DFT results

## Al₂Ga₂N₃As (space group Cm)
vdW-DF3-opt2 results
atomic volume: 13.6 Å³ per atom